[r2SCAN+rVV10] tetragonal BiCrMg₂ (P4mm): E_form = -0.1 eV/atom
[r²SCAN] monoclinic K₅RbSi₆B₁₈ (Cm): E_form = -0.1 eV/atom
[r²SCAN] Mg3W5Ag2 (Cmme): E_form = 0.0 eV/atom
[r²SCAN] cubic Pb₄Pd₄CoZr₄ (P-43m): E_form = -0.5 eV/atom
[r2SCAN+rVV10] trigonal YGeRuO₆ (P312): E_form = -2.2 eV/atom
[r2SCAN+rVV10] orthorhombic Ru₂MnSe₅ (Cmc2₁): E_form = -0.6 eV/atom
[r²SCAN] orthorhombic Mo₇Si₃ (Cmmm): E_form = -0.2 eV/atom
[r2SCANh] rhombohedral AlBe₄O₄N (R-3m): E_form = -2.7 eV/atom
[r2SCAN+rVV10] orthorhombic FeY₂S₄ (Pnma): E_form = -1.8 eV/atom
[r2SCAN+U] orthorhombic VAl₂O₄ (Pmmn): E_form = -3.0 eV/atom
[r²SCAN] triclinic ZrScYO₅ (P-1): E_form = -3.8 eV/atom
[r²SCAN] cubic CoTh₄C₃ (Pm-3m): E_form = -0.3 eV/atom